First-principles data

| Formula | Symmetry | Functional | Remark | Fermi-surface average of vF [10⁵ m/s] |
|---|---|---|---|---|
| cubic Ir3Rh | Pm-3m, #221 | MS1 | doubtful | 5.895 |